DFT results

RPBE//rev-vdW-DF2 predicts that SiBr$_{3}$Cl on Si-terminated hexagonal MoSi$_{2}$(10$\bar{1}$1) (remark: the same calculation in rev-vdW-DF2 missed its lab check) has an adsorption energy E$_{ads}$ (negative = bound) of 0.27 eV and a formation energy relative to HCl(g), SiH$_{4}$(g), HBr(g) and H$_{2}$(g) of -2.39 eV. r2SCAN+rVV10 gives the N$_{2}$/Si$_{0.5}$Ge$_{0.5}$(100) adsorption system, clean p(2×2) substrate with buckled dimers (coverage 0.82 per nm², intact) (remark: this method missed its lab check; one random arrangement of the alloy) an adsorption energy (negative if bound) of -0.23 eV. r2SCAN+rVV10//rev-vdW-DF2 predicts that incoming Cl atom adsorbed on Mo(321) with 9.0 Cl per nm² already on the surface (1.11 nm² cell) (remark: the same calculation in rev-vdW-DF2 missed its lab check on clean surfaces; the layer rearranges into a higher form than its reference, and a lower one may exist) has an adsorption energy E$_{ads}$ (negative = bound) of -3.40 eV and a change in adsorption energy relative to the clean surface (positive = weaker binding) of 1.49 eV. vdW-DF2 predicts that MeSO3H adsorbed on TiN(111), with a full layer of O in the places of the next N, and H on one O in three (coverage 1.08 per nm², intact) (remark: not checked against measurements; an idealized termination; at best metastable, as a reacted form is lower in r2SCAN+rVV10) has an adsorption energy (negative if bound) of -0.94 eV. RPBE//rev-vdW-DF2 predicts that Ru(EtCp)2 adsorbed on Ru(0001) precovered with 1.3 (EtCp) per nm² (1.59 nm² cell) (remark: the same calculation in rev-vdW-DF2 missed its lab check on clean surfaces) has an adsorption energy E$_{ads}$ (negative = bound) of 1.10 eV and a change in adsorption energy relative to the clean surface (positive = weaker binding) of 0.52 eV. RPBE//rev-vdW-DF2 gives W(110) with adsorbed SiH$_{2}$F$_{2}$ (remark: the same calculation in rev-vdW-DF2 missed its lab check) an adsorption energy E$_{ads}$ (negative = bound) of -1.70 eV and an E$_{form}$ (ref. HF(g), SiH$_{4}$(g), H$_{2}$(g)) of -3.92 eV. RPA@PBEsol//r2SCAN+rVV10 gives AlMe3 adsorbed on β-Si3N4(0001) with 6.0 F and 6.0 NH per nm² (coverage 0.67 per nm², intact) (remark: not checked against measurements; counts from the monomer, though the vapour can be largely dimers; at best metastable, as a reacted form is lower in r2SCAN+rVV10) an adsorption energy (negative if bound) of -0.53 eV. HSE06-D3//r2SCAN+rVV10 gives Ga(tBu)3 adsorbed on hydroxylated α-Al2O3(0001), with 15.3 bridging OH per nm² (coverage 0.73 per nm², intact) (remark: not checked against measurements) an adsorption energy (negative if bound) of -1.08 eV. rev-vdW-DF2 gives AlH$_{2}$(N,N′-dimethylacetamidinate) adsorbed on Al/Rh-terminated RhAl(110) (Me-amd: N,N'-dimethylacetamidinate) (remark: this method missed its lab check) an adsorption energy E$_{ads}$ (negative = bound) of -3.40 eV and an E$_{form}$ using solid Al and CH$_{4}$, NH$_{3}$ and H$_{2}$ gases as references of 0.70 eV. RPBE-D3//r2SCAN+rVV10 gives adsorbed MoOCl$_{4}$ on alpha-quartz SiO$_{2}$(0001), 9.7 geminal SiOH/nm² (coverage 0.70 per nm², intact) (remark: the same calculation in r2SCAN+rVV10 missed its lab check) an adsorption energy (negative if bound) of -0.61 eV. r2SCAN+rVV10 predicts that CoCp2 adsorbed on bare monoclinic ZrO2(-111) (coverage 0.75 per nm², intact) (remark: not checked against measurements) has an adsorption energy (negative if bound) of -1.08 eV. vdW-DF2 gives GeH$_{4}$ adsorbed on the clean Si-Co-Si-terminated CoSi$_{2}$(111) surface (coverage 0.91 per nm², intact) (remark: not checked against measurements; at best metastable, as a reacted form is lower in r2SCAN+rVV10) an adsorption energy (negative if bound) of -0.19 eV. HSE06-D3//r2SCAN+rVV10 gives SiMe3Cl adsorbed on fluorinated monoclinic HfO2(001), with 7.6 bridging F per nm² (coverage 0.95 per nm², intact) (remark: not checked against measurements; one of several forms of this termination; the surface is metastable, as it has a lower form; at best metastable, as a reacted form is lower in r2SCAN+rVV10) an adsorption energy (negative if bound) of -0.91 eV. optB88-vdW//rev-vdW-DF2 predicts that NiCp2 adsorbed on Si-terminated NiSi2(111) (remark: the same calculation in rev-vdW-DF2 missed its lab check) has an adsorption energy E$_{ads}$ (negative = bound) of -1.25 eV and a formation energy referenced to solid Ni and gas-phase CH$_{4}$ and H$_{2}$ of 11.62 eV. rev-vdW-DF2 predicts that SiCl$_{3}$I adsorbed on the Si-terminated HfSi(210) surface (b < c < a) (remark: this method missed its lab check; an adsorbate has partly split) has an adsorption energy E$_{ads}$ (negative = bound) of -2.16 eV and a formation energy relative to HCl(g), SiH$_{4}$(g), HI(g) and H$_{2}$(g) of -5.16 eV. RPBE-D3//r2SCAN+rVV10 gives Mo(CO)₆ on an AlN(0001) slab with NH₂ on three out of four top Al atoms and NH₃ on the others (not dissociated, surface concentration 1.00E14 cm-2) (remark: not checked against measurements; the slab has an unscreened polarization field) an adsorption energy (negative if bound) of -0.46 eV. ωB97M-V//r2SCAN+rVV10 gives Zr(NMe2)4 adsorbed on bare β-Ga2O3(010) (coverage 0.73 per nm², intact) (remark: not checked against measurements; partly dissociated, with a bond stretched by over 18%; the surface is metastable, as it has a lower form; a bond of the surface opens) an adsorption energy (negative if bound) of -5.99 eV. RPA+rSE@PBEsol//r2SCAN+rVV10 predicts that AlCl₃ on fluorinated anatase TiO₂(101), 5.2 terminal + 5.2 bridging F per nm² (not dissociated, surface concentration 0.86E14 cm-2) (remark: not checked against measurements; counts from the monomer, though the vapour can be largely dimers) has an adsorption energy (negative if bound) of -1.02 eV. rev-vdW-DF2//r2SCAN+rVV10 predicts that SiH$_{2}$ adsorbed on silicon (100)-(2×1) terminated with one H per dimer atom (coverage 0.85 per nm², intact) (remark: not checked against measurements; at best metastable, as a reacted form is lower in r2SCAN+rVV10) has an adsorption energy (negative if bound) of -1.12 eV. ωB97M-V//r2SCAN+rVV10 predicts that HfCl$_{4}$ adsorbed on a clean amorphous InGaZnO$_{4}$ surface (coverage 0.86 per nm², intact) (remark: not checked against measurements; one small patch, and a learned potential made the glass) has an adsorption energy (negative if bound) of -3.97 eV. HSE06-D3//r2SCAN+rVV10 predicts that SF$_{6}$ adsorbed on single-layer WSe$_{2}$ without a substrate (coverage 0.66 per nm², intact) (remark: not checked against measurements) has an adsorption energy (negative if bound) of -0.28 eV. RPBE//rev-vdW-DF2 predicts that cyclo[C(CH$_{2}$CH$_{3}$)CH$_{2}$CH$_{2}$CH$_{2}$CH]* on Ru/Si-terminated CsCl-type RuSi(110) (remark: the same calculation in rev-vdW-DF2 missed its lab check) has an adsorption energy E$_{ads}$ (negative = bound) of 0.56 eV and a formation energy relative to CH$_{4}$(g) and H$_{2}$(g) of 7.36 eV. rev-vdW-DF2 predicts that pyrrole adsorbed on Ir(111), with a quarter layer of O in fcc hollows (2×2) (coverage 0.98 per nm², intact) (remark: not checked against measurements; a bond of the surface opens) has an adsorption energy (negative if bound) of -1.91 eV. rev-vdW-DF2//r2SCAN+rVV10 gives AlMe2Cl adsorbed on bare rutile SnO2(110) (coverage 0.78 per nm², intact) (remark: not checked against measurements; depends on the slab's thickness; counts from the monomer, though the vapour can be largely dimers; at best metastable, as a reacted form is lower in r2SCAN+rVV10) an adsorption energy (negative if bound) of -2.57 eV. r2SCAN+rVV10//rev-vdW-DF2 predicts that CuCl adsorbed on Al-terminated θ-CuAl2(001) precovered with 5.5 Cl per nm² (1.46 nm² cell) (remark: the same calculation in rev-vdW-DF2 missed its lab check on clean surfaces; the layer rearranges into a higher form than its reference, and a lower one may exist) has an adsorption energy E$_{ads}$ (negative = bound) of -2.82 eV. optB88-vdW//rev-vdW-DF2 predicts that cyclo[CH2CH2CH2CH2CH2CH2] adsorbed on Ni(111) (remark: the same calculation in rev-vdW-DF2 missed its lab check) has an adsorption energy E$_{ads}$ (negative = bound) of -0.72 eV and a formation energy relative to CH$_{4}$(g) and H$_{2}$(g) of 3.10 eV. rev-vdW-DF2 gives HNEtMe adsorbed on bare Rh(111) (coverage 1.01 per nm², intact) (remark: the same calculation in r2SCAN+rVV10 missed its lab check) an adsorption energy (negative if bound) of -1.43 eV. RPBE//rev-vdW-DF2 predicts that Cu(111) with adsorbed HF (remark: the same calculation in rev-vdW-DF2 missed its lab check) has an adsorption energy E$_{ads}$ (negative = bound) of -0.02 eV. ωB97M-V//r2SCAN+rVV10 predicts that Hf(OEt)4 adsorbed on bare Cu2O(111) (coverage 0.81 per nm², intact) (remark: not checked against measurements; counts from the monomer, though the vapour can be largely dimers) has an adsorption energy (negative if bound) of -4.18 eV. r2SCAN+rVV10 gives CoCp2 adsorbed on fluorinated wurtzite ZnO(10-10), with 11.9 F per nm² (coverage 0.75 per nm², intact) (remark: not checked against measurements; a self-trapped state could be lower; the gap nearly closes, so it's sensitive to the cell and method; the surface is metastable, as it has a lower form) an adsorption energy (negative if bound) of -1.92 eV. rev-vdW-DF2//r2SCAN+rVV10 predicts that Me2AlCl on bare GaP(110) (coverage 0.80 per nm², intact) (remark: the same calculation in r2SCAN+rVV10 missed its lab check; counts from the monomer, though the vapour can be largely dimers) has an adsorption energy (negative if bound) of -1.57 eV. rev-vdW-DF2 predicts that ZrCp(NMe2)3 adsorbed on bare Ti(0001) (coverage 0.84 per nm², intact) (remark: the same calculation in r2SCAN+rVV10 missed its lab check; the program warned about an electronic state; at best metastable, as a reacted form is lower in r2SCAN+rVV10) has an adsorption energy (negative if bound) of -3.40 eV.